DFT results

Task: estimate the RPBE result for hcp yttrium.
Answer: density of states within about 0.2 eV of the Fermi energy 2.006 states/eV per atom, average vF 2.687 10⁵ m/s, intraband plasma frequency ωp (isotropic average) 3.799 eV, in-plane Drude plasma frequency 3.170 eV, ωp ∥ c 4.817 eV and direction-averaged ρλ 10.78 10⁻¹⁶ Ω m²

Task: estimate the DFT-PBEsol result for tetragonal CaCu₂Si₂ (No. 139).
Answer: density of states within about 0.2 eV of the Fermi energy 0.301 states/eV per atom, intraband plasma frequency ωp (isotropic average) 5.896 eV, in-plane Drude plasma frequency 5.512 eV, ωp ∥ c 6.598 eV, direction-averaged ρλ 12.03 10⁻¹⁶ Ω m² and in-plane ρ0 × λ (⊥ c) 13.78 10⁻¹⁶ Ω m²

Q: What does DFT-PBE give for Ru2Si (P-62m)?
A: The density of states within about 0.2 eV of the Fermi energy is 0.748 states/eV per atom.

Q: What does DFT-PBEsol give for OsSe2 (P42/mnm)?
A: The density of states within about 0.2 eV of the Fermi energy is 0.336 states/eV per atom.

Task: estimate the DFT-PBEsol result for heazlewoodite (nickel subsulphide).
Answer: density of states within about 0.2 eV of the Fermi energy 0.381 states/eV per atom

Q: What does DFT-PBEsol give for hexagonal SrCuP (No. 194)?
A: The density of states within about 0.2 eV of the Fermi energy is 0.125 states/eV per atom, the intraband plasma frequency ωp (isotropic average) is 1.506 eV, the in-plane Drude plasma frequency is 1.758 eV, the ωp ∥ c is 0.788 eV, the direction-averaged ρλ is 88.35 10⁻¹⁶ Ω m² and the in-plane ρ0 × λ (⊥ c) is 68.33 10⁻¹⁶ Ω m².

Task: estimate the DFT-PBE result for Ba2N (R-3m).
Answer: density of states within about 0.2 eV of the Fermi energy 0.652 states/eV per atom and average vF 2.782 10⁵ m/s

Q: What does MS2 give for CsCl-type ruthenium aluminide (at 3 GPa)?
A: The density of states within about 0.2 eV of the Fermi energy is 0.757 states/eV per atom and the average vF is 5.728 10⁵ m/s.

Task: estimate the DFT-PBEsol result for kotulskite (PdTe) (P63/mmc) (-1.5% biaxial strain in the (0001) plane).
Answer: density of states within about 0.2 eV of the Fermi energy 0.496 states/eV per atom, average vF 5.841 10⁵ m/s, intraband plasma frequency ωp (isotropic average) 5.762 eV, in-plane Drude plasma frequency 5.190 eV, ωp ∥ c 6.763 eV and direction-averaged ρλ 9.893 10⁻¹⁶ Ω m²

Q: What does DFT (LDA) give for cubic Laves phase ZrMo₂ (at 5 GPa)?
A: The density of states within about 0.2 eV of the Fermi energy is 0.533 states/eV per atom.

Q: What does DFT-PBEsol give for tetragonal TiVC₂ (No. 115) (keeping the TiSiC₂ lattice)?
A: The density of states within about 0.2 eV of the Fermi energy is 0.469 states/eV per atom and the average vF is 3.907 10⁵ m/s.

Q: What does DFT-PBE give for WSiC2 (P63mc)?
A: The density of states within about 0.2 eV of the Fermi energy is 0.347 states/eV per atom.

Task: estimate the rev-vdW-DF2 result for trigonal Nb₂ZrC₃ (No. 164) (keeping the Hf₂ZrC₃ lattice).
Answer: density of states within about 0.2 eV of the Fermi energy 0.330 states/eV per atom

Task: estimate the DFT (LDA) result for hexagonal ZrTiN₂ (No. 187) (keeping the ZrMoN₂ lattice).
Answer: density of states within about 0.2 eV of the Fermi energy 0.393 states/eV per atom and average vF 4.008 10⁵ m/s

Task: estimate the DFT-PBEsol result for C15 HfW₂ (+1% strain along [111], no Poisson relaxation).
Answer: density of states within about 0.2 eV of the Fermi energy 0.434 states/eV per atom, intraband plasma frequency ωp (isotropic average) 4.671 eV, in-plane Drude plasma frequency 4.686 eV, ωp ∥ c 4.641 eV, direction-averaged ρλ 14.89 10⁻¹⁶ Ω m² and in-plane ρ0 × λ (⊥ c) 14.81 10⁻¹⁶ Ω m²

Task: estimate the DFT (LDA) result for cubic CdZn (No. 227).
Answer: density of states within about 0.2 eV of the Fermi energy 0.350 states/eV per atom and average vF 15.29 10⁵ m/s

Q: What does DFT (LDA) give for Y2C electride (R-3m)?
A: The density of states within about 0.2 eV of the Fermi energy is 0.930 states/eV per atom, the average vF is 2.360 10⁵ m/s, the intraband plasma frequency ωp (isotropic average) is 2.789 eV, the in-plane Drude plasma frequency is 3.082 eV, the ωp ∥ c is 2.083 eV and the direction-averaged ρλ is 16.72 10⁻¹⁶ Ω m².

Task: estimate the optB88-vdW result for trigonal RuMo (No. 164).
Answer: density of states within about 0.2 eV of the Fermi energy 0.943 states/eV per atom and average vF 4.287 10⁵ m/s

Task: estimate the DFT-PBEsol result for trigonal In₂GaAs₃ (No. 164) (remark: doubtful).
Answer: density of states within about 0.2 eV of the Fermi energy 0.493 states/eV per atom

Q: What does DFT (LDA) give for cubic TaNb₂ (No. 227)?
A: The density of states within about 0.2 eV of the Fermi energy is 0.737 states/eV per atom.

Q: What does WC give for delta-titanium dihydride?
A: The density of states within about 0.2 eV of the Fermi energy is 0.579 states/eV per atom and the average vF is 1.923 10⁵ m/s.

Task: estimate the AM05 result for rock-salt lanthanum monotelluride (No. 225).
Answer: density of states within about 0.2 eV of the Fermi energy 0.665 states/eV per atom and average vF 6.816 10⁵ m/s

Task: estimate the vdW-DF-C09 result for AlNbCO (P3m1).
Answer: density of states within about 0.2 eV of the Fermi energy 0.202 states/eV per atom and average vF 3.783 10⁵ m/s

Task: estimate the DFT (r2SCAN) result for trigonal NiAl₂ (No. 164).
Answer: density of states within about 0.2 eV of the Fermi energy 0.356 states/eV per atom, average vF 6.637 10⁵ m/s, intraband plasma frequency ωp (isotropic average) 6.377 eV, in-plane Drude plasma frequency 6.312 eV, ωp ∥ c 6.506 eV and direction-averaged ρλ 9.799 10⁻¹⁶ Ω m²

Q: What does DFT (r2SCAN) give for trigonal Ag₃In (No. 164)?
A: The density of states within about 0.2 eV of the Fermi energy is 0.292 states/eV per atom and the average vF is 11.27 10⁵ m/s.

Task: estimate the DFT-PBE result for trigonal Hf₂ZrC₂N (No. 164).
Answer: density of states within about 0.2 eV of the Fermi energy 0.166 states/eV per atom

Task: estimate the WC result for cubic TaWMoRu (No. 216).
Answer: density of states within about 0.2 eV of the Fermi energy 0.769 states/eV per atom and average vF 3.988 10⁵ m/s

Q: What does DFT (LDA) give for hexagonal HfVNb₂N₄ (No. 187)?
A: The density of states within about 0.2 eV of the Fermi energy is 0.259 states/eV per atom.

Task: estimate the DFT-PBEsol result for tetragonal LaAlGe (lanthanum aluminum germanide) (No. 129).
Answer: density of states within about 0.2 eV of the Fermi energy 0.685 states/eV per atom

Task: estimate the DFT-PBEsol result for orthorhombic TiTaCu₂ (No. 47).
Answer: density of states within about 0.2 eV of the Fermi energy 0.937 states/eV per atom, average vF 4.015 10⁵ m/s, arithmetic mean of the Voigt and Reuss shear moduli 54.30 GPa, Young's modulus E in the Hill approximation 147.0 GPa, intraband plasma frequency ωp (isotropic average) 6.202 eV and direction-averaged ρλ 6.543 10⁻¹⁶ Ω m²

Task: estimate the DFT-PBEsol result for trigonal AlIrAgCu (No. 156) (keeping the RuIrAgCu lattice).
Answer: density of states within about 0.2 eV of the Fermi energy 0.444 states/eV per atom, average vF 5.894 10⁵ m/s, intraband plasma frequency ωp (isotropic average) 6.208 eV, in-plane Drude plasma frequency 6.294 eV, ωp ∥ c 6.030 eV and direction-averaged ρλ 9.712 10⁻¹⁶ Ω m²

Task: estimate the WC result for tetragonal Au (gold) (No. 139).
Answer: density of states within about 0.2 eV of the Fermi energy 0.284 states/eV per atom, average vF 13.44 10⁵ m/s, intraband plasma frequency ωp (isotropic average) 8.927 eV, in-plane Drude plasma frequency 8.939 eV, ωp ∥ c 8.904 eV and direction-averaged ρλ 8.398 10⁻¹⁶ Ω m²
In the lab, Au (Fm-3m) shows a plasma energy of 9 eV, a plasma energy of 8.6 eV (Drude fit to optical data) and a plasma energy of 8.7 eV.